{"formula": "pyridine adsorbed on fluorinated β-Ga2O3(010), with 2.9 terminal F and 8.7 bridging F per nm²", "case": "0.73 intact molecules per nm²", "xc": "r2SCAN+rVV10", "remark": "the surface is metastable, as it has a lower form", "shortest bond from adsorbate N to surface Ga [Å]": 2.00, "largest change in C-N bond length on adsorption [Å]": 0.011}